r2SCAN+rVV10 gives butanal adsorbed on β-Si3N4(0001) with 6.0 F and 6.0 NH per nm² (molecular adsorbate, areal density 0.67 nm⁻²) (remark: not checked against measurements) an adsorption energy (negative if bound) of -0.66 eV.

PBE0-D3(BJ)//ωB97X-D3(BJ) predicts that the gas-phase dissociative electron attachment e⁻ + SiF3(NHMe) → SiF3 + NHMe⁻ (remark: not checked against measurements) has a thermochemical threshold energy at 0 K of 4.32 eV.

DFT (PBEsol) predicts that randomly distributed Ti vacancies in AlTi₃ (space group P6₃/mmc, no. 194) (defect-to-lattice-site ratio 6.2:100, corresponding to 8% of the titanium positions) has a typical distance from Al to the nearest Al of 3.91 Å, a typical distance from Al to the nearest Ti of 2.75 Å and a typical distance from Ti to the nearest Ti of 2.78 Å.

rev-vdW-DF2//r2SCAN+rVV10 gives O/Rh(100) with 27.9 O atoms nm⁻² adsorbed on the originally clean surface (surface unit cell of 1.15 nm²) (remark: a rebuilt layer, which a real surface needn't reach; r2SCAN+rVV10 missed its lab check on level shifts) a work function of 7.15 eV and a change in work function from the unmodified surface of 1.77 eV.

r2SCAN+rVV10 gives ZnO in the wurtzite structure ((0001) film, ε_xx = ε_yy = +1%) a volume per cation site of 23.63 Å³, a c/a ratio of 1.578, a mean internal parameter u of 0.3851 and a mean in-plane stress (positive if tensile) of 2.2 GPa.

RPBE gives the Hf adatom on the Si-terminated C49 HfSi₂(021) surface (top atoms rearranged into the most stable geometry found in the bulk-terminated surface cell) (remark: not checked against measurements; uses lower magnetic states in which it wasn't relaxed) an effective formation energy (against the bulk, stoichiometric crystal at 300 °C) of 2.20 eV.

transition-state theory on HSE06-D3(BJ)//r2SCAN+rVV10 gives the reaction O-H* + HfCp(NMe2)3 → O-Hf(NMe2)3* + CpH (HfCp(NMe2)3 = (cyclopentadienyl)tris(dimethylamido)hafnium) on amorphous SiO2 with 4.1 OH per nm² (1.45 nm² cell, gas at 10 Pa) (remark: r2SCAN+rVV10 missed its lab check on sticking probabilities; a lower path may exist; includes a surface proton's move; one patch of a glass that a learned potential made; the slab has a lower form; with estimated vibrations) a log10 of the net rate per site in s⁻¹, ignoring competing reactions (150 °C) of -9.4, a log10 of the net rate per site in s⁻¹, ignoring competing reactions (250 °C) of -8.5, a log10 of the net rate per site in s⁻¹, ignoring competing reactions (350 °C) of -8.0 and a log10 of the net rate per site in s⁻¹, ignoring competing reactions (450 °C) of -7.5.

PBE0-D3(BJ) on r2SCAN+rVV10 geometries gives the reaction Na-O + H2O → Na-OH + H-O of one molecule with one Na-O bond in amorphous Na2Si2O5 (at one 2.48 Å bond picked for a low transition state, with the attacked Na bonded to 4 O, and the leaving O to 1 Si and 3 Na at angles of 96°, 120° and 121° to the bond) (remark: barely checked against measurements; a learned potential made the glass; other bonds change too; probably about 0.2 eV too low, to judge by coupled cluster on molecules; the search is unsure in glasses with a metal; leaves out any barrier to the bond's final parting; includes a lasting rearrangement of the glass) a transition-state energy (relative to the free gas and the empty glass) of -0.63 eV.

ωB97M-V/C-PCM//B3LYP-D4 gives Si–O bond cleavage in Si(OH)₃-OAl(OH)₂(H₂O) (aluminum silicate cluster model) by OH⁻ in aqueous solution (3 additional explicit H₂O, etchant at 1 mol L⁻¹, associative reaction path) (remark: this method missed its lab check; the metal has fewer neighbors than in many solids, so may react far more easily than its film; the metal may hold too few waters; forms with a further bridge, which can be much lower, were left out) a Gibbs energy barrier at 25 °C (largest rise from the reactants or any minimum reached first) of 120.3 kJ/mol and a log10 of the Eyring rate per bond in s⁻¹ (25 °C, 1 mol/L of etchant) of -8.3.

hybrid DFT (HSE06) gives O interstitial in low-density amorphous InGaZnO₄ (4.75 g/cm³) (at a site where it rests at charge 0 as a peroxide ion, with O bonded to Ga at 1.86 Å, and O bonded to Zn at 1.97 Å, In at 2.14 Å) (remark: a learned potential made the glass; not checked against measurements, and a related check on crystals missed; a single hole may be bound too weakly; one site in one model) a transition level below conduction band (0/-1) of 0.56 eV, a transition level below conduction band (-1/-2) of 1.29 eV, a transition level above valence band (0/-1) of 2.01 eV and a transition level above valence band (-1/-2) of 1.28 eV.

ωB97X-D3(BJ) gives gaseous SCl3 (name: sulfur trichloride) a zero-point energy of 0.107 eV.

HSE06 on r2SCAN geometries gives a Ga atom (bonded to 5 O; 3.93 Å from the defect) at interstitial H (charge -1; as a hydroxyl; nearest metals In at 2.4 Å, In at 2.5 Å, In at 2.8 Å, In at 2.9 Å and In at 2.9 Å) in amorphous InGaZnO_x (In/Ga/Zn molar ratio 4/1/1) (remark: such values missed their lab check; a learned potential made the glass; it may ionize in a larger cell; metals trap two of the electrons, and in HSE06 such forms are almost never as stable as charge +1; includes a lasting rearrangement of the glass; the sign means little, as η is near 1) a quadrupole coupling C_Q of ⁷¹Ga of -16.8 MHz.